First-principles data

Compound & Symmetry & Method & Remark & net spin moment [μ_B/atom] \\
\hline
D019 Fe$_3$Ga & P6$_3$/mmc & r2SCAN meta-GGA & - & 1.84 \\
half-Heusler ThRhSb & - & r2SCAN meta-GGA & - & 0.00 \\
CaN$_2$ & I4/mmm & r2SCAN meta-GGA & - & 0.00 \\
YHfN$_2$ & R-3m & r2SCAN meta-GGA & - & 0.00 \\
FeSi-type OsSi & - & HSE06 hybrid DFT & - & 0.00 \\
Li5Fe4Si6O20 & P1 & r2SCAN+U & the magnetic order is undecided & 0.26 \\
BaNi$_2$Cu$_3$ & Cmcm & r2SCAN meta-GGA & - & 0.00 \\
MnGa$_6$ & P2$_1$/m & r2SCAN meta-GGA & - & 0.00 \\
alpha-BaZn2As2 & Pnma & r2SCAN+rVV10 & - & 0.00 \\
zircon-type LuCrO$_4$ & - & HSE06 hybrid DFT & - & 0.00 \\
Ba4GdCu3O9 & Pm-3n & r2SCAN meta-GGA & the magnetic order is undecided & 0.42 \\
double perovskite Ca$_3$TeO$_6$ & - & r2SCAN+rVV10 & - & 0.00 \\